DFT results

amorphous WO3 slab model of tungsten native oxide with 4.1 OH/nm² relative to an amorphous SiO2 slab with 4.1 OH/nm², initial uptake of HfCl4 after the inhibitor bis(dimethylamino)dimethylsilane (100 Pa; a layer with a one-molecule gap in each cell wherever it stays), precursor at 10 Pa; transition-state theory on HSE06-D3(BJ)//r²SCAN+rVV10 (no better than guessing on published processes) (remark: r2SCAN+rVV10 missed its lab check on sticking probabilities; first steps on ideal surfaces, not a film's selectivity; one patch of a glass that a learned potential made; the slab has a lower form; this approach missed its lab check on selectivity; uptake on SiO2 may be too high; uptake on oxidised W may be too high); orders of magnitude in uptake-rate ratio, oxidized W over SiO2, at 150 °C 0.0; orders of magnitude in uptake-rate ratio, oxidized W over SiO2, at 250 °C 0.4; orders of magnitude in uptake-rate ratio, oxidized W over SiO2, at 350 °C 1.0